Calculated properties

## the reaction CH3C(O)2CHC(C)O* → CH3C(O)O* + CHC(C)O* on Ir(100)
harmonic transition-state theory on r2SCAN+rVV10//rev-vdW-DF2 results
remark: the same calculation in rev-vdW-DF2 missed its lab check on barriers
log10 of the forward rate constant in s⁻¹ (200 °C): 4.5
log10 of the forward rate constant in s⁻¹ (300 °C): 6.1
log10 of the forward rate constant in s⁻¹ (400 °C): 7.3
log10 of the backward rate constant in s⁻¹ (300 °C, per site at unit coverages): -2.3

## surface reaction cyclo[CCH2CH2CHCHCH2CHCH](ads) → cyclo[CCH2CH2CHCCH2CHCH](ads) + H(ads) on Rh(100)
harmonic transition-state theory on r2SCAN+rVV10//rev-vdW-DF2 results
remark: the same calculation in rev-vdW-DF2 missed its lab check on barriers
log10 of the forward rate constant in s⁻¹ (200 °C): 11.2
log10 of the forward rate constant in s⁻¹ (300 °C): 11.5
log10 of the forward rate constant in s⁻¹ (400 °C): 11.8
log10 of the backward rate constant in s⁻¹ (300 °C, per site at unit coverages): 7.7

## CH3CH2OH* → CH2CH2OH* + H* on Ru(0001) precovered with 2.9 PF3/nm², lateral cell area: 1.02 nm²
harmonic transition-state theory on optB88-vdW//rev-vdW-DF2 results
remark: the same calculation in rev-vdW-DF2 missed its lab check on clean surfaces' barriers
log10 of the forward rate constant in s⁻¹ (200 °C): 5.9
log10 of the forward rate constant in s⁻¹ (300 °C): 7.0
log10 of the forward rate constant in s⁻¹ (400 °C): 7.8
log10 of the backward rate constant in s⁻¹ (300 °C, per site at unit coverages): 6.6